DFT results

crystal, space group, system, method, ΔE_c vs Si (HSE06) [eV], HSE06 valence band offset E_v(Si) − E_v(material) [eV], HSE06 limiting injection barrier from Si [eV]
BiScTeO₆ (0001) surface, P3̄1c, against: Si, "band alignment (HSE06, as a correction to r2SCAN+rVV10)", 1.82, 0.54, 0.54